First-principles data

crystal & case & theory & remark & log10 of the net turnover frequency in s⁻¹ at 150 °C, neglecting competing reactions & log10 of the net turnover frequency in s⁻¹ at 250 °C, neglecting competing reactions & log10 of the net turnover frequency in s⁻¹ at 350 °C, neglecting competing reactions \\
\hline
clean copper (111) surface & reaction CoCp(CO)2 → Co(C5H5)(CO)* + CO* (CoCp(CO)2 = dicarbonyl(cyclopentadienyl)cobalt) at a full inhibitor layer of butanethiol (bound by BuSH → C4H9S* + ½ H2; 6.1 per nm²), 1.48 nm² cell, gas at 10 Pa & transition-state theory on r2SCAN+rVV10 & not checked against measurements; from a constrained structure, not a true saddle; the final products' energy is unknown; the inhibitors move aside, over an unknown barrier; the top may be a constrained point on the way into the layer; with estimated vibrations & -59.5 & -48.3 & -40.6 \\
amorphous SiO2 with 4.1 OH per nm² & reaction O-[C3H9Si]* + ZrCp(NMe2)3 → O-Zr(C5H5)(NMe2)2* + [C3H9Si]NMe2 (ZrCp(NMe2)3 = (cyclopentadienyl)tris(dimethylamido)zirconium) at a full inhibitor layer of (dimethylamino)trimethylsilane (bound by SiMe3(NMe2) + H* → SiC3H9* + C2H7N; 2.8 per nm²), less one molecule per cell,, 1.45 nm² cell, gas at 10 Pa & transition-state theory on rev-vdW-DF2//r2SCAN+rVV10 & not checked against measurements; a higher saddle may lie on the way; a spectator ligand has slipped on or left its metal; from a constrained structure, not a true saddle; one patch of a glass that a learned potential made; the slab has a lower form; with estimated vibrations & -30.5 & -25.3 & -21.8 \\